Computed values

## Al1 Hf1 Mn4 [F-43m, #216]
PBEsol results
remark: doubtful
maximum spin magnetic moment on a single atom: 0.197 μB

## F6 Ru1 Tl1 [R-3m, #166], (11-20) facet, 11.6 Å film
r2SCAN results
maximum spin magnetic moment on a single atom: 1.825 μB

## Mn1 N3 Sr1 Zr1 [P2_1/m, #11], (110) facet, 9.0 Å film
PBEsol results
maximum spin magnetic moment on a single atom: 1.485 μB

## As2 Co1 O6 [P-31m, #162], (10-11) facet, 9.1 Å film
PBEsol+SOC results
remark: not the ground state
maximum spin magnetic moment on a single atom: 2.618 μB
highest atom-resolved orbital moment m_L in absolute value: 0.190 μB

## F6 Sr1 V1 Zn1 [P312, #149]
HSE06 results
maximum spin magnetic moment on a single atom: 2.450 μB

## vanadium(III) oxyfluoride [P4_12_12, #92], (100) facet, 9.2 Å film
r2SCAN results
maximum spin magnetic moment on a single atom: 1.716 μB

## Cr1 O4 Sn1 [I-4m2, #119], (100) facet, 5.7 Å film
HISS results
maximum spin magnetic moment on a single atom: 2.217 μB

## Ca1 Cs2 F6 Mn1 [Fm-3m, #225]
vdW-DF2 results
maximum spin magnetic moment on a single atom: 4.552 μB